compound  symmetry  case  lab value  functional  remark  result
Al1 As3 Ga3 P1  Amm2  biaxially strained by +1.5% in the (001) plane  -  DD-PBE0  -  calculated smallest direct gap 1.269 eV
Bi1 Cd1 F1 Sr1  P4/nmm  ε_[110] = +2%, uniaxial  -  PET-OMat-S (machine-learned potential)  -  E_strained − E_unstrained 1.004 meV atom⁻¹; tension-positive uniaxial stress 0.625 GPa
LaYO3  P-6m2  -  LaYO3 (Pnma): static permittivity = 29 (film, La2O3 and Y2O3 combined 1:1)  r2SCAN  -  static dielectric constant κ 13.9
Al1 Ta1 W4  Cmmm  -  -  PBEsol  -  B0 248 GPa
Fe1 Mn2 Ta3  P4/mmm  lattice fixed to that of V₃Mn₂Fe  -  MACE-MPA-0 (machine-learned potential)  without LO-TO splitting  maximum zone-center phonon frequency (no LO-TO splitting) 361 cm-1
Cd1 Mg1 S2 Se2 Zn2  C2  biaxially strained by -0.75% in the (001) plane  -  mBJ  -  calculated smallest direct gap 3.119 eV
Al1 Ga1 N4 Sc2  C2/m  -  -  PET-OMat-S (machine-learned potential)  -  B0 203 GPa
Cu1 Mo1 Nb2  P4/mmm  -  -  AM05  -  average DOS within approximately ±0.2 eV of the Fermi level 0.815 states/eV per atom; average Fermi velocity 3.425 10⁵ m/s
Cs2 Li2 S1 Se1  P4mm  -  -  PBEsol  -  formation energy per atom -1.22 eV atom⁻¹
Al1 As5 In4  I-4  -  -  PET-OMat-S (machine-learned potential)  -  C44 36.92 GPa; ν_VRH 0.268; theoretical Vickers hardness (Hv, empirical model) 4.238 GPa; polycrystalline longitudinal elastic wave velocity vl 4.185 km s⁻¹; polycrystalline transverse sound velocity 2.356 km s⁻¹; Debye temperature derived from elastic moduli 256.2 K
Cl6 Na1 Re1  R-3  -  -  PBEsol  -  lowest optical phonon frequency at Γ (imaginary shown as negative) 53.10 cm-1
Pb1 Sn4 Te5  I4  -  -  HSE06  -  formation energy per atom -0.31 eV atom⁻¹
CoNiAgAl  Pmm2  -  -  r2SCAN+rVV10  -  formation energy per atom 0.05 eV atom⁻¹
Ba1 Bi2 Ca1 Zn1  Cmc2₁  biaxially strained by +1% in the (001) plane  -  vdW-DF3-opt2  -  E_strained − E_unstrained 1.268 meV atom⁻¹; avg. in-plane stress (+ = tension) 0.855 GPa
Ag2 Pb1 Te4 Zn1  I-4  -  -  PBEsol  -  formation energy per atom -0.11 eV atom⁻¹
Cu1 Sr1  R-3m  ε_[0001] = -2%, uniaxial  -  r2SCAN  without LO-TO splitting  maximum zone-center phonon frequency (no LO-TO splitting) 172 cm-1